r²SCAN+rVV10 predicts that an N atom (in C6H18N3Zr; bonded to 2 C and Zr, and to Zn of the surface; one of 2 alike) of the adsorbed product of the step Zr(NMe2)4 → Zr(NMe2)3* + NMe2* on bare wurtzite ZnO(10-10) (coverage 0.75 per nm²) (remark: the product may have lower forms) has a bond length N-C of 1.47 Å, a bond length N-Zr of 2.25 Å, a bond length N-Zn (to the surface) of 2.03 Å and a height above the adsorbate-free surface's top heavy atom of 1.8 Å. G0W0@ωB97X-D3(BJ)//ωB97X-D3(BJ) predicts that gaseous NClBr2 (name: dibromochloroamine) has a binding energy of occupied level 7 (counted from the highest, with levels of like energy grouped) of 14.9 eV, a binding energy of occupied level 8 (counted from the highest, with levels of like energy grouped) of 16.0 eV and a binding energy of occupied level 9 (counted from the highest, with levels of like energy grouped) of 16.3 eV. PBE0-D3(BJ)//ωB97X-D3(BJ) gives the product complex of the gas-phase ligand exchange Co(tmeda)Cl2 + Al(CH3)3 → Co(tmeda)(CH3)Cl + Al(CH3)2Cl (quartet; tmeda: tetramethylethylenediamine) (remark: not checked against measurements) an enthalpy at 298 K relative to the separated reactants of -81.8 kJ/mol. r²SCAN+rVV10 predicts that a free-standing (101) film of 6 cation layers cut from polar orthorhombic (Pca21) ZrO2 (polar axis c, 1×2 cell, with 1 × (O²⁻ added on the positive face and O²⁻ taken off on the negative face) per 74 Å² cell) (remark: not checked against measurements; the bare film is only metastable) has an energy change from the bare film (per pair of charges put on the faces, negative if favorable) of -1.057 eV and a change in ionisation energy from the bare film (from the bulk band edge, mean of both faces) of 0.14 eV. r²SCAN+rVV10//rev-vdW-DF2 gives the reaction Rh(CH2CHCH2)(CO)2* → Rh(CH2CHCH2)(CO)* + CO* on Si-terminated MnP-type RhSi(011) (axes b < a < c) precovered with 3.8 N(CH3)2 per nm² (in-plane cell area 1.58 nm²) (remark: the same calculation in rev-vdW-DF2 missed its lab check on clean surfaces' barriers; the clean surface's value is doubtful) an energy of the transition state less that on the clean surface, both relative to the gas of 0.97 eV. HSE06//r²SCAN+rVV10 gives the removal of one surface atom as CCl4(g) on diamond(100)-(2×1), with one H on each dimer atom, after replacing 11.9 H per nm² by Cl (surface area of 1.01 nm² per cell) (remark: not checked against measurements; an upper bound) a removal energy (at the easiest site found, with any ligands taken from the surface) of 2.70 eV. PBEsol ΔSCF on r²SCAN+rVV10 geometries predicts that an O atom (in C11H10Co2O5; bonded to C, and to Ti of the surface; O-C 1.21 Å, O-surface Ti 2.08 Å) of the adsorbed product of the step CCTBA → CO* + C11H10Co2O5* (CCTBA dissociates at its Co-C bond) on pristine TiN(100) (surface coverage 0.86 nm⁻²) (remark: its lab check passed, but had no case like this; the product may have lower forms) has a core-level O 1s binding energy (from the Fermi level, calibrated to one measured line) of 532.35 eV. r2SCAN gives an O atom (bonded to 1 In, 1 Ga and 2 Zn; to 1 Ga and 2 Zn without the defect; 3.55 Å from the defect) at interstitial H (charge -1; as a hydroxyl; nearest metals Zn at 2.5 Å, Ga at 2.5 Å, Zn at 2.5 Å, Ga at 2.7 Å and Zn at 3.0 Å) in amorphous In-Ga-Zn oxide (In:Ga:Zn = 1:3:6) (remark: not checked against measurements; a learned potential made the glass; metals trap two of the electrons, and in HSE06 such forms are almost never as stable as charge +1; includes a lasting rearrangement of the glass; without the cell's charged background, about 0.2 eV higher per unit of positive charge; with the core hole its sign may differ) an initial-state O 1s binding-energy shift (relative to its element's mean in the defect-free film) of -0.04 eV and an initial-state O 1s binding-energy shift (relative to the same atom without the defect) of 0.21 eV. RPBE//rev-vdW-DF2 gives Al(C2H5)I2* → Al(C2H5)I* + I* on Al/Cu-terminated θ-CuAl2(101) (remark: the top lies below the separated reactants or products) an activation barrier from the adsorbed reactant of -0.01 eV and an energy of the transition state relative to the gas-phase reactant of -0.78 eV. r2SCAN predicts that migration of the gold interstitial in hexagonal niobium disilicide [No. 180] (remark: not checked against measurements) has a migration barrier (in all three dimensions) of 1.17 eV and a solution energy at the highest saddle (against bulk Au) of 5.19 eV. r2SCAN gives an In atom (bonded to 5 O; to 6 O without the defect; 2.51 Å from the defect) at an O vacancy holding one H (charge +1; as H on metal; the missing O was bonded to 3 In; nearest metals In at 2.1 Å, In at 2.3 Å, In at 2.5 Å, In at 3.1 Å and In at 3.2 Å) in a-InGaZnO (In:Ga:Zn = 4:1:1) (remark: such values missed their lab check, which had only other elements; a learned potential made the glass) a quadrupole coupling C_Q of ¹¹⁵In of 104 MHz and a field-gradient asymmetry η of 0.60. r2SCAN gives a Zn atom (bonded to 4 O; 3.38 Å from the defect) at an O vacancy (charge +2; the missing O was bonded to 4 Zn; nearest metals Zn at 1.9 Å, Zn at 1.9 Å, Zn at 2.1 Å, Zn at 2.3 Å and Zn at 3.4 Å) in amorphous oxide of In and Zn in the atomic ratio 1:5 (remark: such values missed their lab check; a learned potential made the glass; includes a lasting rearrangement of the glass) a quadrupole coupling C_Q of ⁶⁷Zn of 19.0 MHz and a field-gradient asymmetry η of 0.29. r²SCAN+rVV10 gives one Ca atom on free-standing monolayer 1H-MoS2 with O substituting both S atoms of one column (where the adatom comes to rest) (remark: the spin state depends on the k-mesh) a Hirshfeld moment of Ca of 0.00 μB and a net spin moment of 2 μB. HSE06 on r²SCAN+rVV10 geometries predicts that (Sc, H)-codoped Pbcn Hf0.5Zr0.5O2 with 6.25% of the cations replaced by Sc and 3.12% of the anions by H (zero external stress, random alloy modelled by one Hf15Zr15Sc2O62H2 SQS) (remark: not checked against measurements) has a calculated band gap (counting any defect levels) of 5.96 eV. RPBE//r²SCAN+rVV10 gives the reaction Al* + 3 F* + 2 CO(g) → Al vacancy + AlF3(CO)2(g) at a top Al atom (originally bonded to 5 F) on α-AlF3, (11-20) surface (surface area of 1.39 nm² per cell) (remark: not checked against measurements) an overall reaction energy per atom removed of 1.52 eV. PBEsol on HSE06 geometries gives calcium on the aluminum site next to lithium on the aluminum site in wurtzite aluminum nitride [No. 186] (charge -2, spin 1/2, about Cs symmetry, nucleus: N with 2 Al at 1.83 Å, 1 Li at 2.07 Å and 1 Ca at 2.16 Å, with the most spin) an isotropic ¹⁴N hyperfine coupling a of 17.8 MHz, an axial ¹⁴N hyperfine coupling b (A∥ = a + 2b) of 28.3 MHz, a quadrupole coupling eQVzz/h of ¹⁴N of 4.51 MHz and a net spin on the atom (in its Voronoi cell) of 0.616 electrons.